DFT results

Task: estimate the transition-state theory on RPBE//r2SCAN+rVV10 result for the reaction H(g) + Cl* → HCl(g) (abstraction by a radical) at a surface Si atom on Si(110) surface with Cl termination (1.25 nm² cell) (remark: r2SCAN+rVV10 missed its lab check on barriers; includes the strain of a crowded layer).
Answer: log10 of the rate of crossing the barrier in s⁻¹ (from the gas at 1 Torr, per free site, 400 °C) 4.0, log10 of the rate of crossing the barrier in s⁻¹ (from the gas at 1 Torr, per free site, 600 °C) 4.5, log10 of the rate of crossing the barrier in s⁻¹ (from the gas at 1 Torr, per free site, 800 °C) 4.8 and log10 of the rate of crossing the barrier in s⁻¹ (from the gas at 1 Torr, per free site, 1000 °C) 5.0

Q: What does transition-state theory on HSE06-D3(BJ)//r2SCAN+rVV10 with a ωB97M-V cluster correction give for the etch step (*O)3SiBr + HF(g) → (*O)2SiBrF + *OH (HF breaking the Si-O back bond) on α-cristobalite SiO2(101) with 4.9 single silanols per nm² (1.63 nm² cell) (remark: r2SCAN+rVV10 missed its lab check on barriers)?
A: The log10 of the rate of crossing the barrier in s⁻¹ (from the gas at 1 Torr, per free site, 25 °C) is -15.5, the log10 of the rate of crossing the barrier in s⁻¹ (from the gas at 1 Torr, per free site, 250 °C) is -7.9, the log10 of the rate of crossing the barrier in s⁻¹ (from the gas at 1 Torr, per free site, 600 °C) is -3.8, the log10 of the rate constant of crossing the barrier in s⁻¹ (from the adsorbed state, 25 °C) is -14.5, the log10 of the rate constant of crossing the barrier in s⁻¹ (from the adsorbed state, 250 °C) is -3.0 and the log10 of the rate constant of crossing the barrier in s⁻¹ (from the adsorbed state, 600 °C) is 3.0.

Q: What does transition-state theory on RPBE//r2SCAN+rVV10 give for the reaction SiHCl3(g) → SiHCl2* + Cl* (dissociative adsorption; the two halves go to the two atoms of one dimer) at whichever two nearby dimer atoms give the lowest path (bare Ge and bare Ge) on bare Si(001)-2×1 slab with Ge substituted for all Si in the three topmost layers (2.36 nm² cell) (remark: r2SCAN+rVV10 missed its lab check on barriers)?
A: The log10 of the rate of crossing the barrier in s⁻¹ (from the gas at 1 Torr, per free site, 400 °C) is -5.6, the log10 of the rate of crossing the barrier in s⁻¹ (from the gas at 1 Torr, per free site, 600 °C) is -4.0, the log10 of the rate of crossing the barrier in s⁻¹ (from the gas at 1 Torr, per free site, 800 °C) is -3.0 and the log10 of the rate of crossing the barrier in s⁻¹ (from the gas at 1 Torr, per free site, 1000 °C) is -2.3.